[DD-r2SCAN] hexagonal gallium mononitride, B-Ca pair (B_{Ga}–Ca_{Ga}), ground-state structure at each charge state q (remark: not checked against measurements): lowest principal value of the elastic dipole (positive if it expands the crystal) (charge -1, Fermi level at the valence band top) = -2.5 eV, middle principal value of the elastic dipole (positive if it expands the crystal) (charge -1, Fermi level at the valence band top) = -1.6 eV, highest principal value of the elastic dipole (positive if it expands the crystal) (charge -1, Fermi level at the valence band top) = 13.7 eV
[HSE06] rutile SnO2 (P42/mnm), Al on Sn's site next to Ga on Sn's site, in its lowest form at each charge (remark: the supercell may bias an open shell's anisotropy; not checked against measurements): lowest principal value of the elastic dipole (positive if it expands the crystal) (charge -1, Fermi level at the valence band top) = -20.3 eV, middle principal value of the elastic dipole (positive if it expands the crystal) (charge -1, Fermi level at the valence band top) = -17.1 eV, highest principal value of the elastic dipole (positive if it expands the crystal) (charge -1, Fermi level at the valence band top) = -7.7 eV
[r²SCAN] 4H-carborundum, P-Ti pair (P_{Si}–Ti_{Si}), ground-state structure at each charge state q (remark: not checked against measurements): lowest principal value of the elastic dipole (positive if it expands the crystal) (charge 0) = 0.6 eV, middle principal value of the elastic dipole (positive if it expands the crystal) (charge 0) = 6.3 eV, highest principal value of the elastic dipole (positive if it expands the crystal) (charge 0) = 11.8 eV
[r²SCAN] tetragonal germanium(IV) oxide, substitutional Nb impurity at the Ge site (Nb_{Ge}), ground-state structure at each charge state q (remark: not checked against measurements): lowest principal value of the elastic dipole (positive if it expands the crystal) (charge +1, Fermi level at the valence band top) = 10.0 eV, middle principal value of the elastic dipole (positive if it expands the crystal) (charge +1, Fermi level at the valence band top) = 11.2 eV, highest principal value of the elastic dipole (positive if it expands the crystal) (charge +1, Fermi level at the valence band top) = 14.9 eV
[DD-r2SCAN] zinc-blende cadmium(II) telluride, vacancy-vacancy pair (V_{Te}–V_{Te}), ground-state structure at each charge state q (remark: not checked against measurements): lowest principal value of the elastic dipole (positive if it expands the crystal) (charge +2, Fermi level at the valence band top) = 4.4 eV, middle principal value of the elastic dipole (positive if it expands the crystal) (charge +2, Fermi level at the valence band top) = 6.4 eV, highest principal value of the elastic dipole (positive if it expands the crystal) (charge +2, Fermi level at the valence band top) = 7.2 eV
[DD-r2SCAN] monoclinic HfO2 (P21/c), Sc on Hf's site next to interstitial H, in its lowest form at each charge (remark: the supercell may bias an open shell's anisotropy; not checked against measurements): lowest principal value of the elastic dipole (positive if it expands the crystal) (charge +1, Fermi level at the valence band top) = -2.9 eV, middle principal value of the elastic dipole (positive if it expands the crystal) (charge +1, Fermi level at the valence band top) = 0.3 eV, highest principal value of the elastic dipole (positive if it expands the crystal) (charge +1, Fermi level at the valence band top) = 7.8 eV
[r²SCAN] β-Ga2O3 (C2/m), Zr on Ga's site next to interstitial O, in its lowest form at each charge (remark: the pair may not be bound; the supercell may bias an open shell's anisotropy; not checked against measurements): lowest principal value of the elastic dipole (positive if it expands the crystal) (charge +2, Fermi level at the valence band top) = 13.8 eV, middle principal value of the elastic dipole (positive if it expands the crystal) (charge +2, Fermi level at the valence band top) = 18.4 eV, highest principal value of the elastic dipole (positive if it expands the crystal) (charge +2, Fermi level at the valence band top) = 22.3 eV
[r²SCAN] zinc-blende GaAs (F-43m), Te on As's site next to a vacancy of As, in the lowest form on its migration path (remark: a rival form or path lies close; this method missed its lab check): lowest principal value of the elastic dipole (positive if it expands the crystal) (charge -2, Fermi level at the valence band top) = -7.3 eV, middle principal value of the elastic dipole (positive if it expands the crystal) (charge -2, Fermi level at the valence band top) = 3.4 eV, highest principal value of the elastic dipole (positive if it expands the crystal) (charge -2, Fermi level at the valence band top) = 4.8 eV
[r²SCAN] alpha-quartz SiO2 (P3221), N on O's site next to S on O's site, in its lowest form at each charge (remark: not checked against measurements): lowest principal value of the elastic dipole (positive if it expands the crystal) (charge -1, Fermi level at the valence band top) = 2.3 eV, middle principal value of the elastic dipole (positive if it expands the crystal) (charge -1, Fermi level at the valence band top) = 4.9 eV, highest principal value of the elastic dipole (positive if it expands the crystal) (charge -1, Fermi level at the valence band top) = 10.2 eV
[r²SCAN] zinc-blende ZnS (F-43m), Cr on Zn's site, in its lowest form at each charge (remark: not checked against measurements): lowest principal value of the elastic dipole (positive if it expands the crystal) (charge 0) = -0.5 eV, middle principal value of the elastic dipole (positive if it expands the crystal) (charge 0) = 2.8 eV, highest principal value of the elastic dipole (positive if it expands the crystal) (charge 0) = 2.8 eV
[DD-r2SCAN] ordered Hf0.5Zr0.5O2 (Pc, No. 7), La-N pair (La_{Zr}–N_{O}), atomically ordered alloy, global-minimum geometry for each charge state q (remark: not checked against measurements): lowest principal value of the elastic dipole (positive if it expands the crystal) (charge +2, Fermi level at the valence band top) = 18.8 eV, middle principal value of the elastic dipole (positive if it expands the crystal) (charge +2, Fermi level at the valence band top) = 24.6 eV, highest principal value of the elastic dipole (positive if it expands the crystal) (charge +2, Fermi level at the valence band top) = 33.0 eV
[HSE06] rhombohedral perovskite lanthanum aluminium oxide, Mn interstitial (Mn_{i}), in the lowest-energy configuration along its migration path (remark: rough, as the host's stress is far from linear; a rival form or path lies close; the supercell may bias an open shell's anisotropy; not checked against measurements): lowest principal value of the elastic dipole (positive if it expands the crystal) (charge 0) = 10.2 eV, middle principal value of the elastic dipole (positive if it expands the crystal) (charge 0) = 16.0 eV, highest principal value of the elastic dipole (positive if it expands the crystal) (charge 0) = 23.3 eV
[HSE06] theta-aluminum(III) oxide (C2/m, No. 12), Ta interstitial (Ta_{i}), in the lowest-energy configuration along its migration path (remark: a rival form or path lies close; the supercell may bias an open shell's anisotropy; not checked against measurements): lowest principal value of the elastic dipole (positive if it expands the crystal) (charge +2, Fermi level at the valence band top) = 22.4 eV, middle principal value of the elastic dipole (positive if it expands the crystal) (charge +2, Fermi level at the valence band top) = 28.3 eV, highest principal value of the elastic dipole (positive if it expands the crystal) (charge +2, Fermi level at the valence band top) = 36.1 eV
[HSE06] diamond-cubic germanium, Bi-C pair (Bi_{Ge}–C_{Ge}), ground-state structure at each charge state q: lowest principal value of the elastic dipole (positive if it expands the crystal) (charge +1, Fermi level at the valence band top) = -5.2 eV, middle principal value of the elastic dipole (positive if it expands the crystal) (charge +1, Fermi level at the valence band top) = -5.2 eV, highest principal value of the elastic dipole (positive if it expands the crystal) (charge +1, Fermi level at the valence band top) = -3.1 eV
[HSE06] fluorite calcium difluoride, La-La pair (La_{Ca}–La_{Ca}), ground-state structure at each charge state q (remark: the spin is unsure; the supercell may bias an open shell's anisotropy; not checked against measurements): lowest principal value of the elastic dipole (positive if it expands the crystal) (charge 0) = 7.3 eV, middle principal value of the elastic dipole (positive if it expands the crystal) (charge 0) = 11.7 eV, highest principal value of the elastic dipole (positive if it expands the crystal) (charge 0) = 17.4 eV
[PBEsol] Au (gold) (Fm-3m, No. 225), Re-vacancy pair (Re_{Au}–V_{Au}), in the lowest-energy configuration along its migration path (remark: this method missed its lab check): lowest principal value of the elastic dipole (positive if it expands the crystal) = -10.3 eV, middle principal value of the elastic dipole (positive if it expands the crystal) = -9.9 eV, highest principal value of the elastic dipole (positive if it expands the crystal) = -9.9 eV